Simulation summary

AM05 predicts that Y2Rh4In3 (P-3m1, #164) has a density of states within about 0.2 eV of the Fermi energy of 0.295 states/eV per atom.